Pca2₁ Hf0.5Zr0.5O2 with Gd on 6.25% and Ta on 6.25% of the cation sites, relaxed lattice parameters and positions (zero stress), one Hf14Zr14Gd2Ta2O64 SQS, no configurational averaging; DFT (LDA) (remark: not checked against measurements); orientationally averaged ε∞: 5.36
H interstitial near the interfaces of Hf0.5Zr0.5O2 on SiO2 on Si(001), SiO2 on the top face of Si(001), in the amorphous SiO2 1.6 Å from interface 1, 1-fold Si-coordinated at charge +1, 1-fold at charge -1; HISS (remark: one site in one model; shallow levels aren't counted; probably a metastable form; its depth differs with its charge); equilibrium trap charge state with EF at Ev of Si: 1 e; stable defect charge at the n-type limit of the Si gap (EF = E_CBM): -1 e
gas-phase DI channel e⁻ + MgHCl → 2e⁻ + MgCl⁺ + H; CCSD(T)//ωB97X-D3(BJ) (remark: not checked against measurements); thermochemical onset at 0 K: 10.65 eV
gas-phase reaction HfI4 + C6H5OH → Hf(OC6H5)I3 + HI, second reactant: a molecular model of a phenolic hydroxyl; surface modeled: an oxidised carbon mask, or a resist; transition-state theory with Eckart tunneling on PBE0-D3(BJ)//ωB97X-D3(BJ) (remark: not checked against measurements); log₁₀ of the second-order rate constant (cm³ molecule⁻¹ s⁻¹) in the infinite-pressure limit at 100 °C: -15.8; log₁₀ of the second-order rate constant (cm³ molecule⁻¹ s⁻¹) in the infinite-pressure limit at 200 °C: -15.6; log₁₀ of the second-order rate constant (cm³ molecule⁻¹ s⁻¹) in the infinite-pressure limit at 300 °C: -15.3; log₁₀ of the second-order rate constant (cm³ molecule⁻¹ s⁻¹) in the infinite-pressure limit at 400 °C: -15.2
non-crystalline Si3N4 with 4.3 surface NH2 and 4.3 surface NH per square nanometer, reaction N-H* + Ti(NMe2)4 → N-Ti(NMe2)3* + HNMe2 (Ti(NMe2)4 = tetrakis(dimethylamido)titanium) at a full inhibitor layer of acetylacetone (enol) (bound by Hacac + NH2* → C5H7O2* + NH3; 3.4 per nm²), less one molecule per cell,, 1.16 nm² periodic slab, gas held at 10 Pa; transition-state theory on HSE06-D3(BJ)//r2SCAN+rVV10 (remark: not checked against measurements; a higher saddle may lie on the way; from a constrained structure, not a true saddle; its edge-sharing tetrahedra may be unusually reactive; one patch of a glass that a learned potential made; the slab has a lower form; with estimated vibrations); Arrhenius activation energy for reaction from the adsorbed state (250 °C): 2.73 eV; log10 of the surface reaction rate constant relative to the adsorbed state, k in s⁻¹, T = 250 °C: -13.2; decadic logarithm of the reverse reaction rate constant, k in s⁻¹, at 250 °C: 10.2; log10 of the reaction probability at 250 °C: -29.8
amorphous ternary oxide containing indium and zinc in a mole ratio of 1 to 5, Zn atom (bonded to 4 O at 1.93 to 2.03 Å), pristine structure from quench run 1; LAK on r2SCAN geometries (remark: such values missed their lab check; a learned potential made the glass); C_Q(⁶⁷Zn): 24.4 MHz
hydrogenated amorphous silicon carbon nitride (SiCN:H) with 39 at.% H (model composition Si36N22C28H54), reaction Si-C + HCl → Si-Cl + H-C of one molecule with one Si-C bond, one typical scissile bond of 1.85 Å, first coordination shell of the attacked Si: 1 H, 1 N, 2 C, of the leaving C: 1 H, 3 Si at 106°, 110° and 116° from the bond; transition-state theory on r2SCAN+rVV10 (remark: not checked against measurements; the glass is a bond-switching model; may be several orders of magnitude too high; the highest of 2 saddles; rough, as the saddle's unstable mode wasn't resolved; no tunnelling or back reaction); lg k at 25 °C (rate constant k in s⁻¹, reactant molecule already beside the bond): -26.6; decadic logarithm of the rate in s⁻¹, normalised per bond, with the dissolved molecules in equilibrium with 1 bar of gas at 25 °C: -30.4
surface reaction Ru(C2H5)(CO)_ads → Ru(CO)_ads + C2H5_ads over Ru(10-15); harmonic transition-state theory on RPBE//rev-vdW-DF2; decadic logarithm of the forward rate coefficient in s⁻¹ at 200 °C: 9.0; decadic logarithm of the forward rate coefficient in s⁻¹ at 300 °C: 9.6; decadic logarithm of the forward rate coefficient in s⁻¹ at 400 °C: 10.0; log10 of the site-normalized backward rate constant in s⁻¹ at unit coverages, 300 °C: 8.0